Calculated properties

Within LC-ωPBE-D3(BJ)/SMD//B3LYP-D4, the aqueous cleavage of the Ga-O bond of Ga(OH)2(H2O)-OIn(OH)2(H2O) (a cluster model of an oxide of In, Ga, Zn or Sn, such as IGZO or ITO) by oxalic acid (3 additional explicit waters, etchant concentration 1 mol/L, via initial coordination of the entering group to the metal) (remark: this method missed its lab check; the change with temperature is unreliable; the metal has fewer neighbors than in many solids, so may react far more easily than its film; the metal may hold too few waters; ωB97M-V's barriers on metals are below measured ones; forms with a further bridge, which can be much lower, were left out) is found to have a log10 of the Eyring rate per bond in s⁻¹ (80 °C, 1 mol/L of etchant) of 6.4.
the aqueous cleavage of the Si-O bond of Si(OH)2-O in the ring Si(OH)2O(SiH2O)2 (a cluster model of strained SiO2) by F⁻ (3 further explicit waters, etchant at 1 mol/L, associative path) was studied in r2SCAN-D4/SMD//B3LYP-D4 (remark: this method missed its lab check; the change with temperature is unreliable), where its log10 of the Eyring rate per bond in s⁻¹ (80 °C, 1 mol/L of etchant) equals 5.9.
NH3 attack on a Si(GeH3)(OH)2-GeH3 cluster representing SiGe with Si–Ge bond rupture in aqueous medium (plus 3 explicit H2O, etchant conc. 1 M, proceeding associatively) was studied in PBE0-D3(BJ)/SMD//B3LYP-D4 (remark: this method missed its lab check; the change with temperature is unreliable; ωB97M-V's barriers for Ge and SiGe are far above those from measured etch rates), where its log10 of the Eyring rate per bond in s⁻¹ (80 °C, 1 mol/L of etchant) equals 0.6.
the aqueous cleavage of the Si-Ge bond of SiH2F-GeH3 (a cluster model of SiGe) by HF2⁻ (3 further explicit waters, etchant at 1 mol/L, associative path) was studied in PBE0-D3(BJ)/SMD//B3LYP-D4 (remark: this method missed its lab check; the change with temperature is unreliable; ωB97M-V's barriers for Ge and SiGe are far above those from measured etch rates), where its log10 of the Eyring rate per bond in s⁻¹ (80 °C, 1 mol/L of etchant) equals 3.9.
Within LC-ωPBE-D3(BJ)/SMD//B3LYP-D4, the aqueous cleavage of the B-N bond of B(OH)2-NHBH2 (a cluster model of boron nitride) by acid hydrolysis with H3O⁺ (3 further explicit waters, etchant at 1 mol/L, associative path) (remark: this method missed its lab check; the change with temperature is unreliable; probably too high, as the hydronium must stay beside the bond) is found to have a log10 of the Eyring rate per bond in s⁻¹ (80 °C, 1 mol/L of etchant) of -3.5 and a log10 of the Eyring rate per bond in s⁻¹ (160 °C, 1 mol/L of etchant) of -2.3.
Within ωB97M-V/C-PCM//B3LYP-D4, the aqueous cleavage of the Si-Si bond of Si(SiH3)F2-SiH3 (a cluster model of silicon) by HF with H3O⁺ (3 further explicit waters, etchant at 1 mol/L, its parts already together, associative path) (remark: this method missed its lab check; the change with temperature is unreliable) is found to have a log10 of the Eyring rate per bond in s⁻¹ (80 °C, 1 mol/L of preassociated etchant) of -9.5.
Within ωB97M-V/C-PCM//B3LYP-D4, HF attack on a Ga(OH)2(H2O)-PH2 cluster representing GaP with Ga–P bond rupture in aqueous medium (no further explicit waters, etchant at 1 mol/L, a path on which the metal first binds the new group) (remark: this method missed its lab check; the change with temperature is unreliable; the metal has fewer neighbors than in many solids, so may react far more easily than its film; the metal may hold too few waters; ωB97M-V's barriers on metals are below measured ones) is found to have a log10 of the Eyring rate per bond in s⁻¹ (80 °C, 1 mol/L of etchant) of 0.6.
the aqueous-phase peroxyacetic acid oxidation of the Ge-H bond in a Ge(SiH3)F2-H cluster representing SiGe (stepwise oxidation mechanism, 3 additional explicit waters, etchant concentration 1 mol/L) was studied in r2SCAN-D4/SMD//B3LYP-D4 (remark: this method missed its lab check; the change with temperature is unreliable; ωB97M-V's barriers for Ge and SiGe are far above those from measured etch rates), where its log10 of the Eyring rate per bond in s⁻¹ (80 °C, 1 mol/L of etchant) equals -0.4.
the aqueous cleavage of the Si-Cl bond of Si(OSiH3)3-Cl (a cluster model of SiO2 with leftover Cl) by water (+3 explicit H2O, pure H2O, direct, no adduct) was studied in ωB97M-V/C-PCM//B3LYP-D4 (remark: this method missed its lab check; the change with temperature is unreliable), where its log10 of the Eyring rate per bond in s⁻¹ (80 °C, in pure water) equals 4.4 and its log10 of the Eyring rate per bond in s⁻¹ (160 °C, in pure water) equals 4.5.
the aqueous oxidation of the Si-B bond of SiH2(OH)-BH3⁻ (a cluster model of boron-doped silicon) by HO2⁻ (concerted oxidation with 3 additional explicit waters, etchant concentration 1 mol L⁻¹) was studied in DLPNO-CCSD(T)/CBS//B3LYP-D4 plus ωB97M-V/SMD solvation (remark: this method missed its lab check; the change with temperature is unreliable; continuum solvation is poor at so high a charge), where its log10 of the Eyring rate per bond in s⁻¹ (80 °C, 1 mol/L of etchant) equals 0.2.
Ge-O bond breaking by H2O2(aq), without O-O scission, in GeO2 modeled as a GeCl3-OGeH3 cluster (plus 3 explicit H2O, etchant conc. 1 M, proceeding associatively) was studied in r2SCAN-D4/SMD//B3LYP-D4 (remark: this method missed its lab check; the change with temperature is unreliable), where its log10 of the Eyring rate per bond in s⁻¹ (80 °C, 1 mol/L of etchant) equals 4.4.
Within LC-ωPBE-D3(BJ)/SMD//B3LYP-D4, hydrolytic Si–N scission by the acid H3O⁺(aq) in a SiF3-NHSiH3 cluster representing silicon nitride (plus 3 explicit H2O, etchant conc. 1 M, proceeding associatively) (remark: this method missed its lab check; the change with temperature is unreliable; probably too high, as the hydronium must stay beside the bond; ωB97M-V's Si-N barriers are far below those from measured etch rates) is found to have a log10 of the Eyring rate per bond in s⁻¹ (80 °C, 1 mol/L of etchant) of 2.9 and a log10 of the Eyring rate per bond in s⁻¹ (160 °C, 1 mol/L of etchant) of 2.9.
the aqueous cleavage of the Ge-Si bond of GeH2(SiH3)-SiH3 (a cluster model of SiGe) by water (helped by ethylenediamine) (3 further explicit waters, etchant at 1 mol/L, direct path with no adduct) was studied in LC-ωPBE-D3(BJ)/SMD//B3LYP-D4 (remark: this method missed its lab check; the change with temperature is unreliable; rough, as its top isn't a saddle; ωB97M-V's barriers for Ge and SiGe are far above those from measured etch rates), where its log10 of the Eyring rate per bond in s⁻¹ (80 °C, 1 mol/L of etchant) equals -10.9.
aqueous-phase H2O2 oxidation of the Ge-H bond in GeH3-H (concerted oxidation with 3 additional explicit waters, etchant concentration 1 mol L⁻¹) was studied in DLPNO-CCSD(T)/CBS//B3LYP-D4 plus ωB97M-V/SMD solvation (remark: this method missed its lab check; the change with temperature is unreliable; B3LYP-D4 and ωB97M-V disagree, so the saddle may be misplaced; ωB97M-V's barriers for Ge and SiGe are far above those from measured etch rates), where its log10 of the Eyring rate per bond in s⁻¹ (80 °C, 1 mol/L of etchant) equals -8.8.
the Ge-O bond-breaking step for Ge (cluster model GeH(GeH3)2-OH) reacting with HCl in water (microsolvated by 3 additional H2O, c(preassociated etchant) = 1 mol/L, associative path) was studied in LC-ωPBE-D3(BJ)/SMD//B3LYP-D4 (remark: this method missed its lab check; the change with temperature is unreliable), where its log10 of the Eyring rate per bond in s⁻¹ (80 °C, 1 mol/L of preassociated etchant) equals 8.6.
Within ωB97M-V/C-PCM//B3LYP-D4, the aqueous cleavage of the Si-O bond of Si(CH(CH3)2)(OH)2-OSiH3 (a cluster model of a low-k film or a silane's monolayer) by HF (plus 3 explicit H2O, etchant conc. 1 M, proceeding associatively) (remark: this method missed its lab check; the change with temperature is unreliable) is found to have a log10 of the Eyring rate per bond in s⁻¹ (80 °C, 1 mol/L of etchant) of 0.4.